Calculated properties

Compound, Symmetry, Functional, Remark, Formation energy referenced to the Fm-3m phases of NbC and VC [meV/atom]
Nb2VC3, Immm, WC, doubtful: it includes the strain energy of another functional's geometry, 54.92